Calculated properties

Compound	Symmetry	Theory	Result
Ag<sub>2</sub>Zn<sub>3</sub>	I4/mmm	r2SCAN	shear modulus 24.1 GPa; Young's modulus 67.1 GPa; Poisson ratio 0.39; density 8.97 g/cm³; hydrostatic bulk modulus 103 GPa; universal anisotropy index 24
Ba<sub>3</sub>(BO<sub>3</sub>)Br<sub>3</sub>	P-1	r²SCAN+rVV10 shifted to the HSE06 gap	onset of direct absorption at 1 per μm 6.00 eV; theoretical onset above band gap 0.50 eV; onset of direct absorption at 10 per μm 6.49 eV; direct absorption at 589 nm 0.00 per μm; efficiency of an ideal solar cell 0.5 μm thick by direct absorption 0.0 %
ordered ZrI<sub>0.5</sub>Br<sub>2.5</sub>	Amm2	r²SCAN+rVV10	electron mass (along c) 0.92 m_e; electron mass (along b) 1.7 m_e; electron mass (along a) 4.9 m_e
Cu<sub>2</sub>FeInTe<sub>4</sub>	I-4	r²SCAN+rVV10	elastic constant (C11) 71.8 GPa; elastic constant (C12) 46.9 GPa; elastic constant (C13) 47.0 GPa; elastic constant (C33) 70.9 GPa; elastic constant (C44) 24.9 GPa; elastic constant (C66) 25.0 GPa